Calculated properties

formula, symmetry, case, lab value, method, remark, result
AgInW2O8, #3, -, -, WC, doubtful: it includes the strain energy of another functional's geometry, enthalpy of formation -1.80 eV atom⁻¹
PtCu3Al4, P4/mmm, +1.5% biaxial strain in the (001) plane, -, DFT (PBEsol), -, mean atomic volume 13.6 Å^3/atom
LiVNCl, P-6m2, -, -, PET-OMat-S (machine-learned potential), without LO-TO splitting, highest Γ-point phonon frequency 599 cm-1
B2 CoFe, Pm-3m, -2% uniaxial strain along [110], unstrained CoFe (Pm-3m): saturation moment per atom 2.42 μB (ordered alloy), DFT (PBE), -, net spin moment 2.25 μB per atom